First-principles data

Formula	Symmetry	System	Method	Remark	Calculated band gap Eg [eV]	measured
Na2InGaTe4	I-4	at 8 GPa	hybrid DFT (HSE06)	-	1.07	-
LiCuGa2Se2S2	C2	+2.4% biaxial strain in the (010) plane	hybrid DFT (HSE06)	-	2.44	-
Zn2AlGa3O8	R-3m	-	LDA (VWN)	-	2.88	-
CoAsO4	C2/m	+2.4% biaxial strain in the (100) plane, other dimensions held	HISS	-	5.15	-
rocksaline MgMoN2	-	+3% biaxial strain in the (0001) plane	HSE12	-	0.83	-
MnPtNi4	P2/m	-	hybrid DFT (HSE06)	-	0.00	-
Ba2InPO6	Fm-3m	-	OFR2	-	0.64	-
La7In	Fm-3m	+4.5% uniaxial strain along [110]	HISS	-	0.00	-
LaNi2Ga	P6_3/mmc	-	hybrid DFT (HSE06)	-	0.00	-
Zr3TiSe2Te6	P2/m	-1% biaxial strain in the (001) plane	HSE06+D3(BJ)	-	0.00	-
KSbF6 (potassium antimony hexafluoride)	R-3	-	hybrid DFT (HSE06)	-	7.67	-
BeLi2Cl4	I-42m	-	WC	-	6.15	-
GeTe2	I4/mcm	-	hybrid DFT (HSE06)	-	0.00	GeTe2 (phase not stated): optical gap 0.81 eV (film, annealed at 120 °C, partly crystallised, Tauc plot)
MgMnO3 ilmenite	-	-	hybrid DFT (HSE06)	not the ground state	4.00	-
Pb5CdS5Se	P3m1	+2% uniaxial strain along [0001], other dimensions held	hybrid DFT (HSE06)	-	1.07	-
Ba2Mg	I4/mmm	-	hybrid DFT (HSE06)	-	0.00	-
LiAgGa2S4	I-42m	-	DD-PBE0+SOC	-	2.82	-
KRb3Sr4Bi4	I4mm	+1.2% biaxial strain in the (001) plane	SCAN	-	0.90	-
pyrargyrite silver orthothioantimonite	-	-	HISS+SOC	-	2.22	optical gap 1.93 eV (pyrargyrite, single crystal, 300 K, synthetic crystal, absorption edge)
W2Al	I4/mcm	-	MS-PBEl	-	0.00	-
ScInW2N6	Pm	-3% biaxial strain in the (100) plane	HSEsol	-	2.42	-
K3VSe4	I-43m	on the lattice of Tl3VSe4	DFT-PBEsol	-	0.99	-
Sc2GeSb2Te7	P-3m1	+1% biaxial strain in the (0001) plane	B3PW91	-	1.24	-
Cu2O	Pn-3m	-1.5% biaxial strain in the (111) plane	hybrid DFT (HSE06)	-	1.99	unstrained Cu2O (Pn-3m): band gap 2.02 eV